Within BEEF-vdW on rev-vdW-DF2 geometries, an ordered monolayer of the aminosilane C16H34F3NSi (O-H* + R-SiMe2(NMe2) → O-SiMe2R* + HNMe2, R = 12,12,12-trifluorododecyl) on 4H-SiC(0001):OH, with a 1:1 ratio of OH to top-layer Si atoms (1-molecule cell, 3.05 molecules/nm²) (remark: this kind of calculation missed its lab check; on the hexagonally stacked one of this polytype's two terraces; such changes were mostly too negative; the uncoated slab has two close forms, which differ in work function; the reference surface relaxed to a lower form) is found to have a work function change upon coating (vacuum level shift, no band bending) of 1.15 eV. An ordered monolayer of the alkene C8H8 (Ge-H* + R-CH=CH2 → Ge-CH2CH2R*, R = phenyl) on Ge(111), with one H on each top Ge atom (4.81 molecules per nm², 2 per cell) was studied in rev-vdW-DF2 (remark: this kind of calculation missed its lab check; such changes were mostly too negative), where its work function change upon coating (vacuum level shift, no band bending) equals -0.66 eV. An ordered monolayer of the alkyne C14H26 (R-C≡CH → RCC* + ½ H2, R = dodecyl) on adsorbate-free Ta(110) surface (2-molecule cell, 3.72 molecules/nm²) was studied in BEEF-vdW on rev-vdW-DF2 geometries (remark: this kind of calculation missed its lab check; such changes were mostly too negative), where its WF shift vs. uncoated substrate equals -0.93 eV. Within optB88-vdW on rev-vdW-DF2 geometries, an ordered monolayer of the phosphonic acid C11H25O4P (R-PO(OH)2 → RPO3H* + ½ H2, R = 11-hydroxyundecyl) on adsorbate-free Ni(111) surface (1-molecule cell, 4.81 molecules/nm²) (remark: this kind of calculation missed its lab check; such changes were mostly too negative; noisy by about 0.05 eV) is found to have a WF shift vs. uncoated substrate of -0.63 eV. Within rev-vdW-DF2, an ordered monolayer of the thiol C8H18S (R-SH → RS* + ½ H2, R = octyl) on adsorbate-free Ru(101̄0) surface (2-molecule cell, 3.49 molecules/nm²) (remark: this kind of calculation missed its lab check; such changes were mostly too negative) is found to have a WF shift vs. uncoated substrate of -0.92 eV. An ordered monolayer of the sulfonic acid C18H38O3S (R-SO3H → RSO3* + H*, R = octadecyl, H* on a surface anion) on unfunctionalized GaN(101̄0) (1-molecule cell, 3.04 molecules/nm²) was studied in BEEF-vdW on rev-vdW-DF2 geometries (remark: this kind of calculation missed its lab check; such changes were mostly too negative), where its work function change upon coating (vacuum level shift, no band bending) equals -0.34 eV. Within rev-vdW-DF2, an ordered monolayer of the aminosilane C10H17NSi (O-H* + R-SiMe2(NMe2) → O-SiMe2R* + HNMe2, R = phenyl) on hydroxylated monoclinic ZrO2(-111), with 4.5 bridging OH per nm² (2.25 molecules per nm², 1 per cell) (remark: this kind of calculation missed its lab check; such changes were mostly too negative) is found to have a work function change upon coating (vacuum level shift, no band bending) of -0.47 eV. An ordered monolayer of the carboxylic acid C5H10O2 (R-COOH → RCOO* + ½ H2, R = butyl) on clean θ-TaN(0001) slab terminated in Ta (1-molecule cell, 4.48 molecules/nm²) was studied in BEEF-vdW on rev-vdW-DF2 geometries (remark: this kind of calculation missed its lab check; such changes were mostly too negative; a carboxylate has bent over, and binds through its carbon too), where its WF shift vs. uncoated substrate equals -2.28 eV.